Simulation summary

## amorphous In-Ga-Zn oxide (In:Ga:Zn = 3:1:2), In atom (bonded to 5 O and 1 H; to 6 O without the defect; 1.96 Å from the defect) at an O vacancy holding one H (charge +1; as H on metal; the missing O was bonded to 2 In, 1 Ga and 1 Zn; nearest metals Zn at 1.8 Å, In at 2.0 Å, In at 2.1 Å, Ga at 2.8 Å and Ga at 3.5 Å)
r2SCAN meta-GGA results
remark: such values missed their lab check, which had only other elements; a learned potential made the glass
¹¹⁵In nuclear quadrupole coupling constant (C_Q): 205 MHz
asymmetry parameter of the nuclear quadrupole interaction: 0.71

## amorphous phase of In-Ga-Zn-O with 4:2:3 cation stoichiometry, In atom (bonded to 6 O at 2.03 to 2.37 Å), sample 1, generated by quenching, no defect introduced
LAK on r2SCAN geometries results
remark: such values missed their lab check, which had only other elements; a learned potential made the glass
¹¹⁵In nuclear quadrupole coupling constant (C_Q): -307 MHz

## amorphous In-Ga-Zn oxide (In:Ga:Zn = 1:1:2), In atom (bonded to 6 O; 3.31 Å from the defect) at interstitial H (charge +1; as a hydroxyl; nearest metals Zn at 2.5 Å, Zn at 2.6 Å, Zn at 2.6 Å, Zn at 2.9 Å and Zn at 3.0 Å)
LAK on r2SCAN geometries results
remark: such values missed their lab check, which had only other elements; a learned potential made the glass; includes a lasting rearrangement of the glass
¹¹⁵In nuclear quadrupole coupling constant (C_Q): -240 MHz

## am-InGaZnO4, In atom (bonded to 5 O at 2.08 to 2.29 Å), sample 1, generated by quenching, no defect introduced
LAK on r2SCAN geometries results
remark: such values missed their lab check, which had only other elements; a learned potential made the glass
¹¹⁵In nuclear quadrupole coupling constant (C_Q): 263 MHz

## amorphous phase of In-Ga-Zn-O with 3:1:1 cation stoichiometry, In atom (bonded to 6 O at 2.11 to 2.37 Å), sample 3, generated by quenching, no defect introduced
r2SCAN with semicore states results
remark: such values missed their lab check, which had only other elements; a learned potential made the glass
¹¹⁵In nuclear quadrupole coupling constant (C_Q): 235 MHz

## am-In2O3, In atom (neighbours O at 2.12, 2.15, 2.30, 2.31, 2.39 and 2.58 Å; H at 1.84 Å; nearest metal In at 3.14 Å; 1.84 Å from the defect) at interstitial H (charge -1; as H on metal; nearest metals In at 1.8 Å, In at 2.0 Å, In at 2.2 Å, In at 3.0 Å and In at 3.4 Å)
HSE06 on r2SCAN geometries results
remark: such values missed their lab check, which had only other elements; a learned potential made the glass; usually not the lowest form at this charge; includes a lasting rearrangement of the glass; the sign means little, as η is near 1
¹¹⁵In nuclear quadrupole coupling constant (C_Q): 232 MHz
asymmetry parameter of the nuclear quadrupole interaction: 0.94

## amorphous phase of In-Ga-Zn-O with 2:1:1 cation stoichiometry, In atom (bonded to 5 O; 2.87 Å from the defect) at an O vacancy (charge +2; the missing O was bonded to 3 In and 1 Zn; nearest metals Zn at 2.1 Å, In at 2.2 Å, In at 2.8 Å, In at 2.9 Å and Ga at 3.1 Å)
LAK on r2SCAN geometries results
remark: such values missed their lab check, which had only other elements; a learned potential made the glass; includes a lasting rearrangement of the glass
¹¹⁵In nuclear quadrupole coupling constant (C_Q): 341 MHz

## amorphous phase of In-Ga-Zn-O with 1:3:6 cation stoichiometry, In atom (bonded to 6 O; 3.39 Å from the defect) at interstitial H (charge -1; as H on metal; nearest metals Zn at 1.7 Å, In at 1.8 Å, In at 2.7 Å, Zn at 3.3 Å and In at 3.4 Å)
HSE06 on r2SCAN geometries results
remark: such values missed their lab check, which had only other elements; a learned potential made the glass; usually not the lowest form at this charge
¹¹⁵In nuclear quadrupole coupling constant (C_Q): -227 MHz

## amorphous In-Zn-O with In:Zn = 1:1, In atom (bonded to 5 O at 2.08 to 2.33 Å), sample 3, generated by quenching, no defect introduced
r2SCAN meta-GGA results
remark: such values missed their lab check, which had only other elements; a learned potential made the glass; the sign means little, as η is near 1
¹¹⁵In nuclear quadrupole coupling constant (C_Q): -285 MHz
asymmetry parameter of the nuclear quadrupole interaction: 0.97

## amorphous phase of In-Ga-Zn-O with 10:1:1 cation stoichiometry, In atom (bonded to 5 O at 2.10 to 2.18 Å) (the highest in coupling of 3 such), sample 2, generated by quenching, no defect introduced
r2SCAN meta-GGA results
remark: such values missed their lab check, which had only other elements; a learned potential made the glass
¹¹⁵In nuclear quadrupole coupling constant (C_Q): 183 MHz
asymmetry parameter of the nuclear quadrupole interaction: 0.86

## amorphous In-Ga-Zn oxide (In:Ga:Zn = 5:1:3), In atom (bonded to 5 O; 3.69 Å from the defect) at an O vacancy (charge +2; the missing O was bonded to 3 In and 1 Zn; nearest metals In at 2.3 Å, In at 2.3 Å, Zn at 2.6 Å, In at 2.6 Å and In at 3.7 Å)
r2SCAN meta-GGA results
remark: such values missed their lab check, which had only other elements; a learned potential made the glass
¹¹⁵In nuclear quadrupole coupling constant (C_Q): -309 MHz
asymmetry parameter of the nuclear quadrupole interaction: 0.87

## amorphous In-Ga-O with In:Ga = 2:1, In atom (bonded to 5 O; to 6 O without the defect; 3.62 Å from the defect) at an O vacancy (charge 0; the missing O was bonded to 1 In and 2 Ga; nearest metals Ga at 2.0 Å, In at 2.1 Å, Ga at 2.3 Å, In at 2.4 Å and In at 3.2 Å)
r2SCAN meta-GGA results
remark: such values missed their lab check, which had only other elements; a learned potential made the glass
¹¹⁵In nuclear quadrupole coupling constant (C_Q): 308 MHz
asymmetry parameter of the nuclear quadrupole interaction: 0.22

## amorphous In-Ga-Zn oxide (In:Ga:Zn = 3:2:1), In atom (bonded to 5 O; 2.55 Å from the defect) at interstitial H (charge -1; as a hydroxyl; nearest metals In at 2.6 Å, In at 2.7 Å, In at 2.9 Å, In at 2.9 Å and Ga at 3.2 Å)
LAK on r2SCAN geometries results
remark: such values missed their lab check, which had only other elements; a learned potential made the glass; it may ionize in a larger cell; metals trap two of the electrons, and in HSE06 such forms are almost never as stable as charge +1; the sign means little, as η is near 1
¹¹⁵In nuclear quadrupole coupling constant (C_Q): 130 MHz

## amorphous In-Ga-O with In:Ga = 3:1, In atom (bonded to 6 O at 2.10 to 2.34 Å), sample 3, generated by quenching, no defect introduced
r2SCAN meta-GGA results
remark: such values missed their lab check, which had only other elements; a learned potential made the glass
¹¹⁵In nuclear quadrupole coupling constant (C_Q): -207 MHz
asymmetry parameter of the nuclear quadrupole interaction: 0.23

## amorphous phase of In-Ga-Zn-O with 2:2:1 cation stoichiometry, In atom (bonded to 5 O at 2.06 to 2.20 Å) (the lower in coupling of 2 such), sample 5, generated by quenching, no defect introduced
LAK on r2SCAN geometries results
remark: such values missed their lab check, which had only other elements; a learned potential made the glass
¹¹⁵In nuclear quadrupole coupling constant (C_Q): -184 MHz

## amorphous phase of In-Ga-Zn-O with 1:1:4 cation stoichiometry, In atom (bonded to 4 O; to 5 O without the defect; 1.59 Å from the defect) at an O vacancy holding one H (charge -1; as H on metal; the missing O was bonded to 1 In, 1 Ga and 2 Zn; nearest metals Zn at 1.6 Å, In at 1.6 Å, Zn at 2.1 Å, Zn at 2.4 Å and Ga at 2.9 Å)
r2SCAN meta-GGA results
remark: such values missed their lab check, which had only other elements; a learned potential made the glass; it may ionize in a larger cell; metals trap two of the electrons, and in HSE06 such forms are almost never as stable as charge +1; the sign means little, as η is near 1
¹¹⁵In nuclear quadrupole coupling constant (C_Q): -206 MHz
asymmetry parameter of the nuclear quadrupole interaction: 0.98

## amorphous phase of In-Ga-Zn-O with 4:1:1 cation stoichiometry, In atom (neighbours O at 2.06, 2.09, 2.11, 2.13 and 2.21 Å; nearest metal Ga at 3.13 Å; 2.48 Å from the defect) at an O vacancy (charge +2; the missing O was bonded to 3 In and 1 Ga; nearest metals Ga at 2.1 Å, In at 2.5 Å, In at 2.5 Å, In at 2.6 Å and Zn at 2.8 Å)
LAK on r2SCAN geometries results
remark: such values missed their lab check, which had only other elements; a learned potential made the glass
¹¹⁵In nuclear quadrupole coupling constant (C_Q): 140 MHz
asymmetry parameter of the nuclear quadrupole interaction: 0.45

## amorphous In-Zn oxide (In:Zn = 2:1), In atom (bonded to 4 O and 1 H; to 5 O without the defect; 1.89 Å from the defect) at an O vacancy holding one H (charge +1; as H on metal; the missing O was bonded to 2 In and 2 Zn; nearest metals In at 2.1 Å, Zn at 2.2 Å, Zn at 2.6 Å, In at 2.6 Å and Zn at 3.3 Å)
HSE06 on r2SCAN geometries results
remark: such values missed their lab check, which had only other elements; a learned potential made the glass
¹¹⁵In nuclear quadrupole coupling constant (C_Q): 280 MHz

## amorphous phase of In-Ga-Zn-O with 5:1:6 cation stoichiometry, In atom (with a share of the trapped electrons; neighbours O at 2.12, 2.12 and 2.20 Å; nearest metal In at 2.79 Å; 2.3 Å from the defect) at an O vacancy holding one H (charge -1; as H on metal; the missing O was bonded to 2 In and 2 Zn; nearest metals Zn at 2.0 Å, Zn at 2.1 Å, In at 2.1 Å, In at 2.3 Å and In at 3.7 Å)
LAK on r2SCAN geometries results
remark: such values missed their lab check, which had only other elements; a learned potential made the glass; metals trap two of the electrons, and in HSE06 such forms are almost never as stable as charge +1; includes a lasting rearrangement of the glass
¹¹⁵In nuclear quadrupole coupling constant (C_Q): -378 MHz
asymmetry parameter of the nuclear quadrupole interaction: 0.44